clean Si(001)-2×1, band of the Si-P stretch of PH2 bonded to Si (mixed with the motion of the slab's own bonds; one mode per cell) at the reacting site after the step PH3(g) → PH2* + H* (at the two atoms of one dimer (bare Si and bare Ge)), 2.4 nm² cell
functional: rev-vdW-DF2
remark: the product may have lower forms
mean length of the stretching bonds: 2.284 Å

α-cristobalite SiO2(101) with 4.9 single silanols per nm², band of the O-H stretch of OH bonded to Si (2 modes per cell) at the reacting site before the step O-H* + Ru(EtCp)(dmpd) → O-Ru(EtCp)* + Hdmpd (dmpd = 2,4-dimethylpentadienyl), 1.6 nm² cell
functional: DFT-PBEsol
mean length of the stretching bonds: 0.979 Å